Q: What does r²SCAN-D4//ωB97X-D3(BJ) give for allyl cation formation by electron impact in the gas phase (e + Cu(C3H5) → C3H5⁺ + Cu + 2e) (remark: not checked against measurements)?
A: The thermochemical threshold energy at 0 K is 10.10 eV.

Q: What does DFT-LDA give for t-phase Hf0.25Zr0.75O2 (space group P42/nmc) with 6.25 cation% Ge (zero pressure, one Zr23Hf7Ge2O64 SQS) (remark: the same calculation in r2SCAN+rVV10 missed its lab check)?
A: The energy relative to the polar Pca21 phase is -19.7 meV per formula unit.

Q: What does DFT-LDA give for wurtzite AlN with Li on 8.33% of the cation sites and Ta on 8.33% of the cation sites (stress-free, one quasi-random Al40Li4Ta4N48 cell, single domain) (remark: not checked against measurements)?
A: The elastic constant C11 is 331 GPa, the elastic constant C12 is 141 GPa, the elastic constant C13 is 116 GPa, the elastic constant C33 is 220 GPa and the elastic constant C44 is 101 GPa.

Q: What does r²SCAN on r²SCAN+rVV10 geometries give for the reaction Si-F + H2 → Si-H + HF of one molecule with one Si-F bond in fluorine-doped silicate glass (SiOF) with 7 at% F (Si36F8O68 supercell) (local geometry of one 1.59 Å bond selected for an energetically low transition state: target Si 1.59 Å from its F and 1.61, 1.61 and 1.61 Å from its three O, outgoing F linked to 1 Si) (remark: not checked against measurements; the glass is a bond-switching model)?
A: The energy of the molecule beside the bond before it reacts (relative to the free gas and the empty glass) is -0.02 eV.

Q: What does r2SCAN meta-GGA give for an H-occupied O vacancy in amorphous Ga-Zn oxide with Ga:Zn = 1:1 (Ga–H configuration (1.56 Å), 2.78 Å between H and the closest O, charge state q = -1) (remark: a learned potential made the glass; this method's wavenumbers just missed their lab check)?
A: The highest harmonic wavenumber of H is 1873 cm-1 and the Bader charge of H is -0.42 e.

Q: What does HSE06 hybrid DFT give for Au_Si in α-quartz silicon(IV) oxide [P3221] (charge -2, spin 1/2, about C1 symmetry, nucleus: O with 1 Si at 1.56 Å and 1 Au at 2.22 Å, 2.22 Å from the atom with the most spin)?
A: The isotropic ¹⁷O hyperfine coupling a is -83.8 MHz, the axial ¹⁷O hyperfine coupling b (A∥ = a + 2b) is -25.0 MHz, the net spin on the atom (in its Voronoi cell) is 0.150 electrons, the net s spin on the atom (in its PAW sphere) is 0.011 electrons and the net p spin on the atom (in its PAW sphere) is 0.130 electrons.

Q: What does r²SCAN+rVV10 give for the etch step HBr(g) → Br (on 1 Ti) + H (on 1 N) (HBr splitting its H-Br bond, starting over Ti and N) on bare (100) facet of TiN (surface unit cell of 1.16 nm²) (remark: not checked against measurements; no saddle was found)?
A: The activation barrier (from the start of the path) is 0.00 eV.

Task: estimate the r2SCAN meta-GGA result for Si-site Pt at a full 60° dislocation in elemental silicon (Si) [Fd-3m] (Burgers vector 1/2⟨110⟩, line along ⟨110⟩, glide plane (111), core structure: glide set, with a 5/7 ring and its core atoms paired along the line, one defect per 15.4 Å of line) (remark: this method missed its lab check).
Answer: binding energy to the dislocation (positive if they attract, Fermi level 0.21 eV above the valence band) 1.61 eV and binding energy to the dislocation (positive if they attract, Fermi level 0.34 eV above the valence band) 1.65 eV